Computed values

At the HSE06-D3(BJ)//r2SCAN+rVV10 level, the reaction N-H* + MoCp2H2 → N-MoH2(C5H5)* + CpH (MoCp2H2 = bis(cyclopentadienyl)dihydridomolybdenum) at a full inhibitor layer of acetylacetone (enol) (bound by Hacac + NH2* → C5H7O2* + NH3; 3.4 per nm²), less one molecule per cell, on amorphous Si₃N₄ with surface densities of 4.3 NH₂ and 4.3 NH per nm² (A = 1.16 nm² per cell) (remark: not checked against measurements; its edge-sharing tetrahedra may be unusually reactive; one patch of a glass that a learned potential made; the slab has a lower form) shows a ΔE_rxn (separated reactants → adsorbed products) of 2.75 eV and a reaction energy including product desorption, relative to the separated reactants of 2.03 eV.